When MgLa2HfO6 (space group R-3) is calculated with hybrid DFT (HSE06), the cell volume per atom is 13 Å3/atom.
When tetragonal Pb4HgSeTe4 (space group I4mm, tetragonal) is calculated with PET-OMAD-S (machine-learned potential), the cell volume per atom is 31 Å3/atom.
When rhombohedral BaCaPCl (space group R3m, rhombohedral) is calculated with DFT (r2SCAN), the cell volume per atom is 30 Å3/atom.
We ran DFT (r2SCAN) on orthorhombic Tl2AgSb (space group Amm2, orthorhombic) (under an applied pressure of 1 GPa) and found that its cell volume per atom is 28 Å3/atom.
We ran CHGNet 0.3.0 (machine-learned potential) on cubic Sc2Ti2O7 (space group Fd-3m, cubic) and found that its cell volume per atom is 11 Å3/atom.
We ran DFT (r2SCAN) on tetragonal CoPt2Ni3Si6 (space group P4mm, tetragonal) (-0.5% [110] uniaxial strain) and found that its cell volume per atom is 12 Å3/atom.
We ran SevenNet-0 (machine-learned potential) on orthorhombic MnFe5Pd2 (space group Pmmm, orthorhombic) (under biaxial strain of -2% in the (001) plane) and found that its cell volume per atom is 13 Å3/atom.
When VAu7 (space group I4/mmm) is calculated with SevenNet-l3i5 (machine-learned potential), the cell volume per atom is 18 Å3/atom.
When rhombohedral Cs4BeAsP (space group R3m, rhombohedral) is calculated with WC, the cell volume per atom is 40 Å3/atom.
We ran SCAN+rVV10 on monoclinic ZnHgTe2 (space group P2_1/m, monoclinic) and found that its cell volume per atom is 31 Å3/atom.
We ran PET-OMAD-S (machine-learned potential) on orthorhombic Cu2CdSnSe3Te (space group Ama2, orthorhombic) and found that its cell volume per atom is 25 Å3/atom.
When tetragonal Co2WSi3 (space group P-4m2, tetragonal) is calculated with AM05, the cell volume per atom is 13 Å3/atom.